Calculated properties

Task: estimate the rev-vdW-DF2//r2SCAN+rVV10 result for the reaction Ru(chd)(CO)3 → RuC9H8O3(NH2)* (in which the surface's Si-N bond parts, with what it took from the surface in brackets; Ru(chd)(CO)3 = tricarbonyl(1,3-cyclohexadiene)ruthenium) on amorphous Si3N4 with 4.3 NH2 and 4.3 NH per nm² (1.16 nm² cell) (remark: r2SCAN+rVV10 missed its lab check on barriers; its edge-sharing tetrahedra may be unusually reactive; one patch of a glass that a learned potential made; the slab has a lower form).
Answer: energy barrier with respect to the adsorbed state 1.63 eV and TS energy relative to separated reactants 0.94 eV